Simulation summary

ZnIn₅ (Cmmm, No. 65)
functional: optB88-vdW
remark: doubtful: it includes the strain energy of another functional's geometry
formation enthalpy: 0.07 eV per atom

AlB2N2P (Imm2)
functional: HSE06 hybrid DFT
remark: doubtful: it includes the strain energy of another functional's geometry
formation enthalpy: -0.62 eV per atom

K₂H₄CoS₂O₁₀ (P-1, No. 2)
functional: N12
formation enthalpy: -1.43 eV per atom

Ge₃TeSSe₄ (P3m1, No. 156)
functional: r2SCAN meta-GGA
remark: doubtful: it includes the strain energy of another functional's geometry
formation enthalpy: -0.10 eV per atom

Ce2RhGe (P21/m)
functional: MACE-MPA-0 (machine-learned potential)
formation enthalpy: -0.75 eV per atom

rock-salt KS
functional: PET-OMAD-S (machine-learned potential)
formation enthalpy: -0.28 eV per atom
measured: K2S2 (P-62m): formation enthalpy -432.2 kJ/mol (298 K)

Hf₃Rh₂CoAl₃ (P-62m, No. 189)
functional: MS-B86bl
formation enthalpy: -0.77 eV per atom

Fe₅MnSi₂ (P-4m2, No. 115)
functional: r2SCAN meta-GGA
remark: doubtful: it relaxed to a cell whose proportions differ from the given one's by over 8%
formation enthalpy: -0.21 eV per atom

Ba₂Ir₃Pt (C2/c, No. 15)
functional: r2SCAN meta-GGA
remark: doubtful
formation enthalpy: -0.33 eV per atom

Cu₄InSn₂Sb (Pmm2, No. 25)
functional: N12
formation enthalpy: -0.05 eV per atom

V₄CrS₄ (I4/m, No. 87)
functional: r2SCAN meta-GGA
formation enthalpy: -0.92 eV per atom

ZrTiSi3 (Cmmm)
functional: DFT (PBEsol)
formation enthalpy: -0.43 eV per atom